Computed values

HSE06 hybrid DFT predicts that molybdenum at the hafnium position in monoclinic hafnium oxide in P2$_1$/c (charge +1, spin 1/2, about C1 symmetry, nucleus: O with 1 Mo at 2.05 Å and 3 Hf at 2.18 to 2.29 Å, 2.05 Å from the atom with the most spin) has an a$_{iso}$(¹⁷O) of 0.81 MHz, an anisotropic part b of the ¹⁷O hyperfine interaction (A∥ = a$_{iso}$ + 2b) of -3.77 MHz, a C$_Q$(¹⁷O) of -2.72 MHz, a quadrupolar asymmetry parameter η$_Q$ of 0.73, a site spin magnetisation (Voronoi-cell integration) of 0.018 electrons and an integrated p spin density inside the atomic PAW sphere of 0.002 electrons.
r²SCAN on HSE06 geometries gives As on Si's site next to B on Si's site in α-quartz SiO2 in P3221 (charge -1, spin 1/2, about C1 symmetry, nucleus: O with 1 Si at 1.61 Å and 1 As at 1.75 Å, 1.75 Å from the atom with the most spin) (remark: this charge is never the stable one; in a test radical the isotropic part was over 25% off the all-electron value) an a$_{iso}$(¹⁷O) of -27.3 MHz and an anisotropic part b of the ¹⁷O hyperfine interaction (A∥ = a$_{iso}$ + 2b) of -7.30 MHz.
HSE06 hybrid DFT gives a vacancy–carbon defect pair (V$_\text{O}$–C$_\text{O}$) in m-zirconia (charge -1, spin 1/2, on the O site with 4 Zr at a mean 2.21 Å and the O site with 3 Zr at a mean 2.09 Å, about C1 symmetry, nucleus: O with 3 Zr at 2.04 to 2.16 Å, 3.79 Å from the atom with the most spin) an a$_{iso}$(¹⁷O) of -5.73 MHz, an anisotropic part b of the ¹⁷O hyperfine interaction (A∥ = a$_{iso}$ + 2b) of -1.58 MHz, a C$_Q$(¹⁷O) of 0.95 MHz, a quadrupolar asymmetry parameter η$_Q$ of 0.50, a site spin magnetisation (Voronoi-cell integration) of 0.031 electrons and a s-orbital spin population in the atom's PAW sphere of 0.001 electrons.
HSE06 hybrid DFT gives a fluorine interstitial defect in IGZO in P2/m (Ga and Zn ordered in rows, charge 0, spin 1/2, about Cs symmetry, nucleus: O with 1 Ga at 1.90 Å and 2 Zn at 1.99 Å, 2.22 Å from the atom with the most spin) an a$_{iso}$(¹⁷O) of -66.0 MHz, an anisotropic part b of the ¹⁷O hyperfine interaction (A∥ = a$_{iso}$ + 2b) of -66.7 MHz, a C$_Q$(¹⁷O) of -5.20 MHz, a quadrupolar asymmetry parameter η$_Q$ of 0.12, a site spin magnetisation (Voronoi-cell integration) of 0.400 electrons and a s-orbital spin population in the atom's PAW sphere of 0.011 electrons.
HSE06 hybrid DFT predicts that C on Al's site next to interstitial H in alpha-Al2O3 in R-3c (charge +1, spin 1/2, about C1 symmetry, nucleus: O with 1 C at 1.38 Å and 3 Al at 1.97 to 2.17 Å, 1.38 Å from the atom with the most spin) (remark: this charge is never the stable one) has an a$_{iso}$(¹⁷O) of -15.4 MHz, an anisotropic part b of the ¹⁷O hyperfine interaction (A∥ = a$_{iso}$ + 2b) of -14.4 MHz, a C$_Q$(¹⁷O) of -9.06 MHz, a quadrupolar asymmetry parameter η$_Q$ of 0.21, a site spin magnetisation (Voronoi-cell integration) of 0.071 electrons and a s-orbital spin population in the atom's PAW sphere of 0.002 electrons.
PBEsol on HSE06 geometries gives a titanium-site vacancy in anatase (titanium dioxide) (charge -1, spin 1/2, about Cs symmetry, nucleus: O with 1 O at 1.31 Å and 2 Ti at 2.01 to 2.23 Å, 1.31 Å from the atom with the most spin) (remark: this charge is never the stable one; the state is in doubt) an a$_{iso}$(¹⁷O) of -18.0 MHz, an anisotropic part b of the ¹⁷O hyperfine interaction (A∥ = a$_{iso}$ + 2b) of -72.1 MHz, a C$_Q$(¹⁷O) of -12.2 MHz and a site spin magnetisation (Voronoi-cell integration) of 0.419 electrons.
PBEsol on HSE06 geometries gives an oxygen divacancy (V$_\text{O}$–V$_\text{O}$) in sinoite (disilicon dinitride oxide) (charge -1, spin 1/2, about Cs symmetry, nucleus: O with 2 Si at 1.63 Å, 3.62 Å from the atom with the most spin) an a$_{iso}$(¹⁷O) of -2.88 MHz, an anisotropic part b of the ¹⁷O hyperfine interaction (A∥ = a$_{iso}$ + 2b) of -0.58 MHz, a C$_Q$(¹⁷O) of -4.84 MHz and a site spin magnetisation (Voronoi-cell integration) of 0.006 electrons.
PBEsol on HSE06 geometries predicts that a vacancy–nitrogen defect pair (V$_\text{Ga}$–N$_\text{O}$) in β-gallium oxide in C2/m (charge +3, spin 1/2, on the Ga site with 4 O at a mean 1.84 Å and the O site with 3 Ga at a mean 1.91 Å, about Cs symmetry, nucleus: O with 1 N at 1.33 Å and 1 Ga at 1.98 Å, 1.33 Å from the atom with the most spin, mean of 2 alike) has an a$_{iso}$(¹⁷O) of -23.1 MHz, an anisotropic part b of the ¹⁷O hyperfine interaction (A∥ = a$_{iso}$ + 2b) of -27.5 MHz, a C$_Q$(¹⁷O) of -13.8 MHz and a site spin magnetisation (Voronoi-cell integration) of 0.156 electrons.
PBEsol on HSE06 geometries gives a silicon–oxygen divacancy (V$_\text{Si}$–V$_\text{O}$) in zircon-type hafnium silicate (charge -3, spin 1/2, about Cs symmetry, nucleus: O with 1 Si at 1.62 Å and 2 Hf at 2.14 to 2.24 Å, 2.14 Å from the atom with the most spin) an a$_{iso}$(¹⁷O) of -40.0 MHz, an anisotropic part b of the ¹⁷O hyperfine interaction (A∥ = a$_{iso}$ + 2b) of -1.59 MHz and a site spin magnetisation (Voronoi-cell integration) of 0.019 electrons.
DD-PBE0 on HSE06 geometries predicts that the oxygen self-interstitial in zincite (zinc oxide) (charge +1, spin 1/2, about C1 symmetry, nucleus: O with 4 Zn at 1.93 to 1.98 Å, 2.86 Å from the atom with the most spin) has an a$_{iso}$(¹⁷O) of -5.38 MHz, an anisotropic part b of the ¹⁷O hyperfine interaction (A∥ = a$_{iso}$ + 2b) of -3.63 MHz, a C$_Q$(¹⁷O) of -0.95 MHz and a site spin magnetisation (Voronoi-cell integration) of 0.020 electrons.
HSE06 hybrid DFT gives the oxygen self-interstitial in cubic yttrium oxide (charge +1, spin 1/2, about C1 symmetry, nucleus: O with 4 Y at 2.26 to 2.35 Å, 2.85 Å from the atom with the most spin) an a$_{iso}$(¹⁷O) of -4.37 MHz, an anisotropic part b of the ¹⁷O hyperfine interaction (A∥ = a$_{iso}$ + 2b) of -4.98 MHz, a C$_Q$(¹⁷O) of 0.51 MHz, a quadrupolar asymmetry parameter η$_Q$ of 0.16, a site spin magnetisation (Voronoi-cell integration) of 0.027 electrons and a s-orbital spin population in the atom's PAW sphere of 0.001 electrons.
r²SCAN on HSE06 geometries gives copper at the hafnium position in HZO in Pc (polar orthorhombic phase, Hf and Zr in alternate (001) planes, charge +1, spin 2, about C1 symmetry, nucleus: O with 2 Zr at 2.11 to 2.23 Å, 1 Hf at 2.21 Å and 1 Cu at 2.22 Å, 2.22 Å from the atom with the most spin) (remark: this charge is never the stable one; a lower, rearranged state exists; in a test radical the isotropic part was over 25% off the all-electron value) an a$_{iso}$(¹⁷O) of -7.64 MHz and an anisotropic part b of the ¹⁷O hyperfine interaction (A∥ = a$_{iso}$ + 2b) of -4.12 MHz.
HSE06 hybrid DFT predicts that a vacancy–titanium defect pair (V$_\text{In}$–Ti$_\text{In}$) in c-indium oxide (charge -1, spin 1/2, on the In site with 6 O at a mean 2.18 Å and the In site with 6 O at a mean 2.19 Å, about C1 symmetry, nucleus: O with 3 In at 2.20 to 2.27 Å, with the most spin) (remark: this charge is never the stable one) has an a$_{iso}$(¹⁷O) of -49.1 MHz, an anisotropic part b of the ¹⁷O hyperfine interaction (A∥ = a$_{iso}$ + 2b) of -126 MHz, a C$_Q$(¹⁷O) of -14.1 MHz, a quadrupolar asymmetry parameter η$_Q$ of 0.11, a site spin magnetisation (Voronoi-cell integration) of 0.864 electrons and a s-orbital spin population in the atom's PAW sphere of 0.013 electrons.